Computed values

TiCoGe (space group Pnma, orthorhombic), (100) surface, 9.2 Å thick by r2SCAN -> density of states within about 0.2 eV of the Fermi level 0.402 states/eV per atom
ordered Zr0.5Ti0.5Fe (space group P4/mmm, tetragonal) by HSE12s -> density of states within about 0.2 eV of the Fermi level 0.164 states/eV per atom, mean Fermi velocity 5.618 10⁵ m/s
La3Ag2Al4, film, in (001) orientation,, around 8 Å in thickness, indices relative to the ordered structure's axes, outermost Al exchanged for Zn by PBEsol -> density of states within about 0.2 eV of the Fermi level 0.836 states/eV per atom
Sr2Ir, (110) film, about 8 Å thick, with Pt for the outermost Ir by mBEEF (remark: doubtful) -> density of states within about 0.2 eV of the Fermi level 0.577 states/eV per atom